6-layer stack of BN in Ab Bc Ab Bc Ab Bc stacking, sites lettered from the bottom, anions in capitals by rev-vdW-DF2 with spin-orbit coupling (remark: not checked against measurements) -> share of the valence band maximum on layer 6 from the bottom 0.00 %, conduction band minimum relative to the vacuum above (at M) -1.615 eV, share of the conduction band minimum on layer 1 from the bottom 2 %, share of the conduction band minimum on layer 2 from the bottom 20 %, share of the conduction band minimum on layer 3 from the bottom 23 %, share of the conduction band minimum on layer 4 from the bottom 39 %
6-monolayer-thick MoS₂ film stacked AbA/BcB/AbA/BcB/AbA/BcB from bottom to top, sites lettered from the bottom, anions in capitals by rev-vdW-DF2 with spin-orbit coupling (remark: not checked against measurements) -> share of the valence band maximum on layer 6 from the bottom 3 %, conduction band minimum relative to the vacuum above (at 0.56 of the way from Γ to K) -4.644 eV, share of the conduction band minimum on layer 1 from the bottom 6 %, share of the conduction band minimum on layer 2 from the bottom 15 %, share of the conduction band minimum on layer 3 from the bottom 30 %, share of the conduction band minimum on layer 4 from the bottom 23 %
6-layer stack of InSe in AbbA BccB AbbA BccB AbbA BccB stacking, sites lettered from the bottom, anions in capitals by HSE06 on r²SCAN+rVV10 geometries (remark: not checked against measurements) -> share of the valence band maximum on layer 6 from the bottom 7 %, conduction band minimum relative to the vacuum above (at Γ) -4.469 eV, share of the conduction band minimum on layer 1 from the bottom 10 %, share of the conduction band minimum on layer 2 from the bottom 18 %, share of the conduction band minimum on layer 3 from the bottom 23 %, share of the conduction band minimum on layer 4 from the bottom 23 %